Simulation summary

Ca2CuO2Br2 (I4/mmm) (at 300 K) was studied in r2SCAN+rVV10, where its wavenumber below which modes carry 50% of the heat in a polycrystal with 100 nm grains equals 84 cm-1 and its wavenumber below which modes carry 90% of the heat in a polycrystal with 100 nm grains equals 304 cm-1. SrVO2(PO4) (P21/c) (at 600 K) was studied in DFT-r2SCAN, where its wavenumber below which modes carry 50% of the heat in a polycrystal with 100 nm grains equals 59 cm-1 and its wavenumber below which modes carry 90% of the heat in a polycrystal with 100 nm grains equals 291 cm-1.